Calculations on the reaction H2* → 2 H* on Ni-terminated δ-Ni2Si(100) (axes b < a < c) precovered with 2.9 PF3 per nm² (1.05 nm² cell) with r2SCAN+rVV10//rev-vdW-DF2 (remark: not checked against measurements) yield a surface reaction energy ΔE, each adsorbate in its own cell of 0.00 eV. With G0W0@r2SCAN + r2SCAN relaxation energies, we obtain for vanadium incorporated on the Nb sublattice in ferroelectric LiNbO<sub>3</sub> (remark: less sure for a partly filled d or f shell; the carriers may be the host's own; a charge may not be stable; the host's gap is unsure; not converged with the cell's size; not checked against measurements) a trap level E<sub>t</sub> − E<sub>v</sub> (4+/3+) of 1.07 eV and a trap level E<sub>t</sub> − E<sub>v</sub> (3+/2+) of 0.92 eV. With HSE06, we obtain for the Na<sub>Zn</sub>-V<sub>O</sub> associate in wurtzite ZnO (charge 0, spin 1/2, about Cs symmetry, nucleus: O with 4 Zn at 1.94 to 2.00 Å, 1.94 Å from the atom with the most spin, mean of 2 alike) (remark: this charge is never the stable one) an isotropic hyperfine interaction with the oxygen-17 nucleus of -17.8 MHz, an anisotropic ¹⁷O hyperfine coupling constant b (A∥ = a + 2b) of -3.48 MHz, a ¹⁷O NQCC of -0.98 MHz, an asymmetry of the EFG tensor of 0.30, a Voronoi spin population of the atom of 0.023 electrons and a site-projected net spin of s character (PAW sphere) of 0.002 electrons. Calculations on an In atom (bonded to 5 O and 1 H; to 6 O without the defect; 2.28 Å from the defect) at interstitial H (charge -1; as H on metal; nearest metals Zn at 1.8 Å, In at 1.9 Å, In at 2.3 Å, Zn at 2.8 Å and Zn at 3.2 Å) in a-InZnO (In:Zn = 1:2) with LAK on r2SCAN geometries (remark: such values missed their lab check, which had only other elements; a learned potential made the glass; usually not the lowest form at this charge; includes a lasting rearrangement of the glass) yield a ¹¹⁵In quadrupolar coupling constant C_Q of 309 MHz. Calculations on the reaction HCOOH* → HCOO* + H* on Mo(321) precovered with 7.2 Cl per nm² (1.11 nm² cell) with r2SCAN+rVV10//rev-vdW-DF2 (remark: the same calculation in rev-vdW-DF2 missed its lab check on clean surfaces' barriers) yield a reverse barrier referenced to the products adsorbed separately of 1.28 eV and a change in transition-state energy from the clean surface, with both energies relative to the gas of 0.52 eV. Calculations on a Cr<sub>Ti</sub> center in rutile (TiO<sub>2</sub>) (μ<sub>tot</sub>(q = 0) = 2 μB, μ<sub>tot</sub>(q = -1) = 3 μB) with r²SCAN (remark: depends on the cell's size; the host also self-traps holes; such energies were too low in their lab check) yield a vertical optical ionization energy, hole to the valence band, initial charge state 0 of 1.54 eV. Calculations on a Ge<sub>As</sub> center in Al<sub>8</sub>SbAs<sub>7</sub> (space group F-43m) (ordered alloy, 24g site with 4-fold Al coordination, mean distance 2.47 Å, atoms exchanged with the pure elemental phases) with rev-vdW-DF2 with HSE06 band edges (remark: not checked against measurements) yield a defect formation energy at mid-gap of 1.56 eV and a lowest-formation-energy charge state at midgap of -1 e. Calculations on the reaction O-Zr(OtBu)3* + H2O → O-Zr(OH)(OtBu)2* + tBuOH (co-reactant's ligand exchange; following O-H* + Zr(OtBu)4 → O-Zr(OtBu)3* + tBuOH; the grafted Zr is bonded to two O of the surface) on hydroxylated monoclinic ZrO<sub>2</sub>(-111), with 4.5 bridging OH per nm² (A<sub>cell</sub> = 1.33 nm²) with HSE06-D3(BJ)//r2SCAN+rVV10 (remark: r2SCAN+rVV10 missed its lab check on barriers; a higher saddle may lie on the way; the barrier may be largely the molecule's release from another site) yield an activation energy from the adsorbed state of 1.12 eV, an E(TS) − E(separated reactants) of -0.04 eV, an E<sub>a</sub>,rev (from adsorbed products) of 0.49 eV and an effective activation barrier E<sub>eff</sub> (maximum height of any state above any preceding state, desorption included) of 1.12 eV. Calculations on the Ge<sub>C</sub>-Mg<sub>C</sub> associate in diamond (C) (-1 charge state, S = 1/2, symmetry close to Cs) with HSE06 yield a N↑ − N↓ summed over all C atoms of 0.96 electrons, a N↑ − N↓ summed over all Ge atoms of 0.01 electrons and a N↑ − N↓ summed over all Mg atoms of 0.02 electrons. Calculations on Ta (space group Im-3m) (under uniaxial tension along [111], all other stress components relaxed) with r²SCAN (remark: the structure may change to another form before the highest stress; past the first instability in r2SCAN) yield a length of the most stretched Ta–Ta bond at 20% tensile strain of 3.432 Å. Calculations on an O vacancy in amorphous In-Ga-Zn oxide (In:Ga:Zn = 4:1:1) (174-atom sample no. 3) with HSE06 (relaxed in HSE06) (remark: a learned potential made the glass; not checked against measurements; the RPA puts such levels lower in energy) yield a CTL (+2/0) depth from the CBM, most stable site at each charge of -0.32 eV. With r2SCAN on r2SCAN+rVV10 geometries, we obtain for a surface Si atom (bonded to 3 O and F, and to O of the adsorbate; 1.3 Å below the adsorbate-free surface's top heavy atom) beside intact adsorbed AlMe2(OiPr) on (101) facet of SiO<sub>2</sub> in the α-cristobalite phase capped with 4.9 F per nm² (adsorption density 0.61 nm⁻²) a ground-state partial charge on Si from Bader analysis of 3.25 e and an atoms-in-molecules (AIM) charge on Si with the core vacancy present and its charge counted of 3.46 e. With r2SCAN+rVV10 + harmonic transition-state theory on rescaled r2SCAN geometries and vibrations, we obtain for interstitial O (O<sub>i</sub>) diffusion in W<sub>2</sub>C (space group P-31m) (fastest direction, in the (001) plane, at 1 bar O<sub>2</sub>, assuming a dilute solution and no compound formation) (remark: not checked against measurements; beyond the dilute limit, so only a formal value) a log₁₀[Φ/(atoms m⁻¹ s⁻¹)] at 100 °C of 10.8 and a log₁₀[Φ/(atoms m⁻¹ s⁻¹)] at 400 °C of 13.6. With r2SCAN on HSE06 geometries, we obtain for a Be<sub>Al</sub> center in corundum (Al<sub>2</sub>O<sub>3</sub>) (charge +1, spin 1, about C1 symmetry, nucleus: O with 3 Al at 1.81 to 1.86 Å, 2.63 Å from the atom with the most spin) (remark: in a test radical the isotropic part was over 25% off the all-electron value) an isotropic hyperfine interaction with the oxygen-17 nucleus of -7.56 MHz and an anisotropic ¹⁷O hyperfine coupling constant b (A∥ = a + 2b) of -5.75 MHz. Calculations on an In atom (bonded to 6 O; 3.63 Å from the defect) at interstitial H (charge -1; as H on metal; nearest metals Zn at 2.0 Å, In at 2.0 Å, Zn at 2.0 Å, Zn at 2.3 Å and Zn at 3.1 Å) in a-InZnO (In:Zn = 2:1) with r²SCAN (remark: such values missed their lab check, which had only other elements; a learned potential made the glass; it may ionize in a larger cell; usually not the lowest form at this charge) yield a ¹¹⁵In quadrupolar coupling constant C_Q of -283 MHz and an asymmetry η<sub>Q</sub> of the quadrupole coupling tensor of 0.26. Calculations on an O vacancy with Mg in place of Hf beside it near the interface of amorphous HfO2 on amorphous SiO2 (0.3 Å into the amorphous HfO2 from interface 1) with HSE06 (remark: one site in one model; a metastable level; this method missed its lab check) yield a defect level (-1/-2) above E<sub>V</sub> of a-HfO<sub>2</sub> of 3.60 eV. With r2SCAN+rVV10 on rescaled PBEsol geometries, we obtain for an atomic C adsorbate on the (110)-oriented surface of NiAl (space group Pm-3m) (C at the step of the unreconstructed (5 4 -1) vicinal (step line [1-11], 10.5 Å terraces, 9.9 Å of step per C), neighbours 1 edge Ni, 1 terrace Ni, 1 edge Al and 1 terrace Al) (remark: not checked against measurements) an E − E(most stable terrace site) of 0.14 eV. Calculations on a Ti<sub>Al</sub> center in wurtzite AlN (1 × 10^20 defects per cm^3, each with charge -1 and 2 unpaired electrons, no phonon scattering by free carriers) with PBEsol (partly with r2SCAN force constants) + T-matrix and Boltzmann transport (remark: the same calculation in r2SCAN missed its lab check on dopants that give free carriers; the defect's scattering is probably a little low; leaves out scattering by the defect's spin or reorientation) yield an average phonon-defect scattering rate at 2 THz due to force-constant changes only of 0.80 ns⁻¹, an average phonon-defect scattering rate at 3 THz due to force-constant changes only of 5.2 ns⁻¹, an average phonon-defect scattering rate at 4 THz due to force-constant changes only of 27 ns⁻¹, an average phonon-defect scattering rate at 6 THz due to force-constant changes only of 130 ns⁻¹, an average phonon-defect scattering rate at 8 THz due to force-constant changes only of 97 ns⁻¹ and an average phonon-defect scattering rate at 12 THz due to force-constant changes only of 81 ns⁻¹. Calculations on the etch step (*NH)2(*O)Si(OH) + HCl(g) → (*NH)2SiCl(OH) + *OH (HCl breaking the Si-O back bond) on amorphous Si2N2O with 1.7 NH2, 3.4 OH and 3.4 NH per nm² (at the Si that starts bonded to O at 1.62, O at 1.66, N at 1.70 and N at 1.73 Å, whose 1.66 Å bond breaks, 1.18 nm² cell) with r2SCAN+rVV10 (remark: a proton is already shared or passed in the adsorbed state; one patch of a glass that a learned potential made; one site of one small amorphous model; the surface is metastable, as it has a lower form) yield a ΔE<sub>ZPE</sub> of adsorption into the pre-reaction state of 0.12 eV. Calculations on the reaction N-Ti(NMe2)3* + N2H4 → N-Ti(NMe2)2(NHNH2)* + HNMe2 (co-reactant's ligand exchange; following N-H* + Ti(NMe2)4 → N-Ti(NMe2)3* + HNMe2; the grafted Ti is bonded to one NH of the surface) on β-Si3N4(0001) with 6.0 NH2 and 6.0 NH per nm² (1.50 nm² cell) with HSE06-D3(BJ)//r2SCAN+rVV10 with a ωB97M-V cluster correction (remark: r2SCAN+rVV10 missed its lab check on barriers) yield an activation energy from the adsorbed state of 1.10 eV, an E(TS) − E(separated reactants) of 0.49 eV, an E<sub>a</sub>,rev (from adsorbed products) of 0.41 eV and an effective activation barrier E<sub>eff</sub> (maximum height of any state above any preceding state, desorption included) of 1.10 eV. Calculations on the reaction Ir(EtCp)(cod)* → Ir(EtCp)* + cod* on Ir(111) precovered with 5.6 CO per nm² (1.61 nm² cell, cod: 1,5-cyclooctadiene) with optB88-vdW//rev-vdW-DF2 (remark: the same calculation in rev-vdW-DF2 missed its lab check on clean surfaces' barriers; the barrier may be too high, as the path starts above the reactants' lowest state; DFT didn't follow the whole path) yield an activation barrier relative to the adsorbed reactant of 2.31 eV and an apparent activation energy relative to the gas-phase reactant of 0.65 eV. Calculations on an O monovacancy near the interface of HfO<sub>2</sub>-capped, In-terminated InP(001) (0.3 Å into the amorphous HfO2 from interface 1, the upper cation-terminated (001) face of InP against HfO2, at a site bonded to 1 Hf + 2 In) with HSE06 (remark: one site in one model; includes a wider rearrangement of the stack; not converged with the cell's size; a lower structure may be missing; this method missed its lab check) yield a U_eff = E(q+1) + E(q−1) − 2E(q) at q = +1 of -1.18 eV. Calculations on an O vacancy near the interface of amorphous HfO2 on amorphous In2O3 (2.0 Å into the amorphous HfO2 from interface 1, at a site bonded to 3 Hf + 1 In, Fermi level at the VBM of amorphous In2O3, against O2 molecules) with HSE06 (remark: one site in one model; a lower state of another sort isn't counted; not converged with the cell's size; a lower structure may be missing; not checked against measurements) yield a ΔE<sub>f</sub>, charge state +2 of -1.85 eV. With HISS, we obtain for the C<sub>O</sub>-H<sub>i</sub> associate in c-In<sub>2</sub>O<sub>3</sub> (μ<sub>tot</sub>(q = 0) = 1 μB, μ<sub>tot</sub>(q = -1) = 0 μB) (remark: one charge is never the lowest (negative U); such values missed their lab check) a vertical excitation energy from the defect level to the CBM, initial charge state -1 of 1.73 eV.